PtHf6Se2 in P-62m was studied in r2SCAN+SOC (remark: doubtful: it includes the strain energy of another functional's geometry), where its E_f equals -0.76 eV atom⁻¹. A C substitutional on Se (C_Se) (3-fold site) in rhombohedral bismuth selenide (8.33% C doping) was studied in PBEsol+SOC (remark: doubtful: the moment doesn't fit the electron count, so bands are partly filled on this k-mesh), where its total spin magnetic moment of the cell equals 1.3 μB, its largest atomic spin magnetic moment equals 0.390 μB and its largest magnitude of the atomic orbital moment μL equals 0.009 μB. A Bi substitutional on Au (Bi_Au) in auricupride (Cu3Au) (1 in every 8 substituted) was studied in GGA-PBEsol, where its near-Fermi-level density of states (DOS, window half-width ≈ 0.4 eV) equals 0.289 states/eV per atom. Within HSE06 hybrid DFT, neutral antisite Te on the S sublattice (Te_S) (site 1 of 3) in ordered ZnS0.6Te0.4 in Cm (pure-element reservoirs, 30-atom supercell) is found to have an E_form of 0.73 eV.